Calculated properties

compound, system, theory, mean Sc–O bond distance [angstrom], closest approach of hydrogen atoms in different molecules [angstrom], minimum intermolecular C–H distance [angstrom], closest approach of carbon atoms in different molecules [angstrom], minimum intermolecular Sc–C distance [angstrom]
solid Sc(thd)3, "molecular crystal, C2/c, Z = 4 (primitive cell), ordered model of the disordered structure", rev-vdW-DF2, 2.095, 2.13, 2.77, 3.41, 4.18